Computed values

PBEsol on rescaled r²SCAN geometries gives an unsupported Ø 1 nm nanowire with [110] axial orientation, made of cubic aluminium (Al) (#225) (14-atom repeat unit) (remark: not checked against measurements) an excess energy over the bulk crystal (0 K) of 0.462 eV/atom and an excess energy per nominal surface area (0 K) of 1.15 J/m².
harmonic transition-state theory on r²SCAN+rVV10//rev-vdW-DF2 predicts that the decomposition of chemisorbed or physisorbed AlH(CH₃)F to surface-bound Al(CH₃)F and H on Al/Ir-terminated IrAl(110) (remark: the same calculation in rev-vdW-DF2 missed its lab check on barriers; no saddle was found on the path) has a log10 of the backward rate constant in s⁻¹ (300 °C, per site at unit coverages) of 12.0 and a log10 of the reaction probability per collision from the gas (300 °C) of 0.0.
r²SCAN+rVV10//rev-vdW-DF2 predicts that Rh(111) with adsorbed POF₃ (remark: the same calculation in rev-vdW-DF2 missed its lab check; some starts fell apart, so it may be short-lived; the slab's lower magnetic state isn't used) has an adsorption energy (negative if bound) of -0.70 eV and a formation energy (against H2O(g), PH3(g), HF(g) and H2(g)) of -2.74 eV.
ωB97X-D3(BJ) predicts that gaseous WCl5(OEt)⁻ (doublet, anion of: pentachloro(ethoxo)tungsten) has a zero-point energy of 2.105 eV.
rev-vdW-DF2 predicts that an ordered monolayer of the amine C10H6F17N (R-NH2 → RNH2*, R = 1H,1H,2H,2H-perfluorodecyl) on adsorbate-free monoclinic HfO₂(001) surface (remark: not checked against measurements; a small difference, which magnifies errors; at one density or more, includes a rearrangement of the surface) has a reaction energy per added molecule (on going from 1.90 to 2.53 per nm², negative if favourable) of -3.1 eV and a reaction energy per added molecule (on going from 2.53 to 3.79 per nm², negative if favourable) of -1.8 eV.
HSE gives an O vacancy (charge +1; the missing O was bonded to 3 In; nearest metals In at 1.5 Å, In at 1.9 Å, In at 3.4 Å, Zn at 3.5 Å and In at 3.5 Å) in amorphous In-Zn oxide (In:Zn = 2:1) (remark: not checked against measurements; a learned potential made the glass; it may ionize in a larger cell) an energy relative to the mean of the two neighbouring charge states (positive if this form is never stable) of 0.15 eV.
r²SCAN on r²SCAN+rVV10 geometries predicts that a freestanding Hf₀.₅Zr₀.₅O₂ membrane with (101) faces and 12 cation layers, derived from the polar oIII polymorph (Pca2_1) (P along c, Hf and Zr ordered on alternate planes, F⁻ adsorption on the positive side and F-for-O substitution on the negative side, 1 of each per 37 Å²) (remark: not checked against measurements) has a surface energy (mean of both faces, relative to the crystal and free HF and H2O at 0 K) of 1.04 J/m², an energy relative to the bulk monoclinic (P21/c) phase and free HF and H2O at 0 K of 254.3 meV per cation, an energy of the crystal that it was cut from relative to the bulk monoclinic (P21/c) phase of 54.6 meV per cation, an energy change from the bare film (per pair of charges put on the faces, taking up HF and giving off H2O, negative if favorable) of -4.667 eV and a vacuum level at the polarization's positive face minus that at its negative face of -0.29 eV.
scalar-relativistic r²SCAN predicts that an isolated pair of neutral Br and Ta atoms (lowest electronic state found, spin-unrestricted) has an expectation value of S² (1.4 Å apart) of 1.01, an expectation value of S² (1.5 Å apart) of 1.01, an expectation value of S² (1.6 Å apart) of 1.01, an expectation value of S² (1.8 Å apart) of 1.01, an expectation value of S² (2 Å apart) of 6.01 and an expectation value of S² (2.2 Å apart) of 6.01.